Calculated properties

Q: What does DFT-PBEsol give for P substituting for C (site 2 of 3) in HfTa2C3 [No. 164] (P doping level: 5.56%)?
A: The average DOS within approximately ±0.4 eV of the Fermi level is 0.282 states/eV per atom.

Task: estimate the r2SCAN+rVV10 result for the (010) surface of Hg2ZnTe3 [No. 44] (13.8 Å slab).
Answer: valence band maximum below the vacuum level 5.18 eV

Task: estimate the SevenNet-l3i5 (machine-learned potential) result for a neutral Te vacancy in a sheet of Sc2SeTe2 (35-atom cell, from the pure elements).
Answer: ΔEf 1.54 eV

Q: What does DFT-HSE06 give for the (11-20) surface of GaAl3P3As [No. 160] (7.8 Å slab)?
A: The computed Eg (direct) is 2.290 eV.

Q: What does DFT-r2SCAN give for the (010) surface of Co4SiGe3 [No. 8] (9.1 Å slab)?
A: The E_vac − EF is 4.92 eV.

Q: What does DFT-PBE give for Se substituting for As in gallium(III) arsenide (GaAs) (substitution level 1/16) (remark: doubtful: it includes the strain energy of another functional's geometry)?
A: The substitution energy is 0.33 eV.

Q: What does DFT-PBEsol give for Ti4FeCo3 [No. 229]?
A: The average DOS within approximately ±0.4 eV of the Fermi level is 0.923 states/eV per atom, the spin polarization near EF is 21.24 %, the maximum spin magnetic moment on a single atom is 0.682 μB and the TiFe–TiCo mixing energy (Pm-3m endmembers as reference) is 2.728 meV atom⁻¹.

Q: What does PBE+D3(BJ) give for As substituting for Se (site 1 of 2) in InGa3Se2S2 [No. 156] (substitution level 1/8)?
A: The lattice parameter a is 3.775 Å, the lattice constant c is 15.45 Å, the ⟨dNN⟩ (dopant site, 3-fold coordination) is 2.409 Å and the relative change in mean atomic volume is -0.963 %.

Task: estimate the DFT-PBEsol result for the (10-10) surface of PdCrSb2 [No. 164] (10.6 Å slab).
Answer: magnetization M 0.74 μB per atom

Q: What does SevenNet-l3i5 (machine-learned potential) give for a neutral N interstitial in β-MoB2 [R-3m] (24-atom cell, Mo-rich)?
A: The ΔEf is 1.92 eV.

Task: estimate the DFT (LDA) result for Mn substituting for Nb in ZrNbC2 [No. 166] (substitution level 1/7).
Answer: average DOS within approximately ±0.4 eV of the Fermi level 0.327 states/eV per atom, spin polarization near EF -6.27 %, net spin magnetization integrated over the cell 1.846 μB and maximum spin magnetic moment on a single atom 1.990 μB

Q: What does DFT-PBEsol give for Cd2SSe [P3m1]?
A: The lattice parameter a is 4.214 Å and the lattice constant c is 20.66 Å.

Task: estimate the DFT-PBEsol result for TiTaW [No. 74].
Answer: lattice parameter a 5.148 Å, unit cell dimension b 5.268 Å and lattice constant c 7.363 Å

Task: estimate the DFT-PBEsol result for the (100) surface of TaNb [No. 11] (5.6 Å slab).
Answer: E_vac − EF 3.95 eV

Q: What does PBE+SOC give for TaMo2C3 [No. 187]?
A: The average DOS within approximately ±0.4 eV of the Fermi level is 0.398 states/eV per atom.

Task: estimate the r2SCAN+SOC result for Bi substituting for Ta (6-fold site) in Ta3CN2 [No. 8] (substitution level 1/18).
Answer: average DOS within approximately ±0.4 eV of the Fermi level 0.252 states/eV per atom

Task: estimate the DFT-r2SCAN result for Pb substituting for In (site 3 of 3) in In3Ga3PAs5 [No. 146] (substitution level 1/12) (remark: doubtful: it includes the strain energy of another functional's geometry).
Answer: substitution energy 1.47 eV

Task: estimate the DFT-PBEsol result for a thin (111)-oriented layer of SrBi3 (t ≈ 12 Å, outermost Bi atoms replaced with P).
Answer: E_vac − EF 3.75 eV

Task: estimate the WC result for the (110) surface of PdNi3 [No. 47] (8.3 Å slab) (remark: doubtful: it includes the strain energy of another functional's geometry).
Answer: surface energy σ 2.24 J m⁻²

Q: What does PET-OMat-S (machine-learned potential) give for Hf2ZrTi2N5 [No. 44]?
A: The bulk modulus is 249 GPa.

Q: What does DFT-PBE give for the (111) surface of cubic cadmium(II) fluoride (15.9 Å slab)?
A: The valence band maximum below the vacuum level is 8.27 eV.
Measurements on CdF2 (Fm-3m) find an ionisation energy of 11.7 eV (photoemission threshold, Ar-sputtered and annealed surface, UPS).

Q: What does DFT-PBEsol give for P substituting for Se in manganese(II) selenide (MnSe) [No. 166] (substitution level 1/14)?
A: The computed largest energy gap near the Fermi level is 0.268 eV and the computed energy gap between occupied and unoccupied states is 0.000 eV.
Experimentally, undoped MnSe (NaCl type, Fm-3m) has a band gap of 2.5 eV.

Q: What does DFT-PBE give for a thin (110)-oriented layer of AgCuAl2 (t ≈ 8 Å, outermost Ag atoms replaced with Au) (remark: doubtful)?
A: The average DOS within approximately ±0.2 eV of the Fermi level is 0.340 states/eV per atom.

Task: estimate the DFT-PBE result for the (11-20) surface of NbMoN2 [No. 187] (4.4 Å slab) (remark: doubtful: it includes the strain energy of another functional's geometry).
Answer: surface energy σ 1.97 J m⁻²